Calculated properties

According to HSE06, the (111) surface of Cs2PoI6 (Fm-3m, cubic) (13.5 Å thin film) has an average nearest-neighbor distance ⟨d_NN⟩ of 3.243 Å, a slab thickness between the outermost nuclei of 10.43 Å and a shortest interatomic distance of 2.980 Å.

According to r2SCAN, the (110) surface of In2SnS (indium tin sulfide) (I-42d, tetragonal) (4.4 Å thin film) has an average nearest-neighbor distance ⟨d_NN⟩ of 2.623 Å, a slab thickness between the outermost nuclei of 3.786 Å and a shortest interatomic distance of 2.512 Å.